First-principles data

- LiPd2Sb (space group Fm-3m), neutral Li vacancy, 32 atoms per supercell: DFT-PBE average outward displacement of the defect's nearest neighbors -0.007 angstrom, largest host-atom relaxation distance 0.007 angstrom
- ordered WS0.5SeTe0.5 (space group P3m1), neutral Te antisite on the Se site (site 1 of 2), 24 atoms per supercell: r²SCAN+D3(BJ) average outward displacement of the defect's nearest neighbors 0.047 angstrom, largest host-atom relaxation distance 0.049 angstrom
- PbSi4C5 (space group R3m), neutral Si vacancy (site 4 of 4), 30 atoms per supercell: DFT-PBE average outward displacement of the defect's nearest neighbors 0.273 angstrom, largest host-atom relaxation distance 0.315 angstrom
- MnSe (space group R-3m), neutral Mn vacancy, 28 atoms per supercell: DFT-PBEsol average outward displacement of the defect's nearest neighbors 0.070 angstrom, largest host-atom relaxation distance 0.112 angstrom